With r2SCAN, we obtain for In$_{12}$Pd$_{7}$Ca$_{2}$ in P-6, no. 174 a N(E$_{F}$) of 0.34 per eV per atom. With r2SCAN, we obtain for CrRh4Zn3 in Pmmm a N(E$_{F}$) of 0.56 per eV per atom.